a free-standing (111) film of 5 cation layers cut from polar orthorhombic (Pca21) ZrO2, polar axis c, with 3 HCl taken up on each face per 46 Å² cell; r²SCAN on r²SCAN+rVV10 geometries (remark: not checked against measurements; includes the effect of the field from its faces' net charge; it may have no barrier to the lower form; only metastable); surface excess energy per unit area relative to the parent crystal and gaseous HCl at 0 K, averaged over both sides -0.043 J m-2; relative energy ΔE taking the bulk m-phase (P21/c) and isolated HCl at 0 K as zero 37.6 meV per cation; [E(slab + n HCl) − E(bare slab) − n E(HCl)]/n -1.325 eV
a free-standing (112) film of 8 cation layers cut from tetragonal (P42/nmc) Hf0.5Zr0.5O2, indexed on a 3.6 × 3.6 × 5.2 Å cell, Hf and Zr in alternate planes, 1×2 cell, bare; LDA on r²SCAN+rVV10 geometries (remark: not checked against measurements; the film left that phase as it relaxed, and what it became depends on the search); slab energy in excess of the bulk crystal divided by the total area of both surfaces 1.636 J m-2; relative energy ΔE referenced to monoclinic P21/c bulk 552.6 meV per cation; absolute electrostatic potential energy difference between the vacuum regions on either side of the slab 0.00 eV
free-standing (101) slab of polar orthorhombic (Pca21) HfO2 with 7 cation layers, polar axis [001], no adsorbates; r²SCAN+rVV10 (remark: not checked against measurements; includes the effect of the field from its faces' net charge; it may have no barrier to the lower form; only metastable); slab energy in excess of the bulk crystal divided by the total area of both surfaces 2.335 J m-2; relative energy ΔE referenced to monoclinic P21/c bulk 802.4 meV per cation; excess energy over the most stable geometry identified for the same slab 8 meV per cation